First-principles data

Crystal, Space group, Case, Functional, Remark, "Direct multiphonon hole capture cross-section at 300 K, charge state +1 [cm²]"
wurtzite GaN, P63mc, "Ge on Ga's site next to interstitial N, net spin 2 μB at charge +2 and 1 μB at charge +1", HISS + one-dimensional multiphonon theory with HSE06 coupling, "the pair isn't bound at some charges; such values missed their lab check badly, and real capture can be far faster", 5.2e-20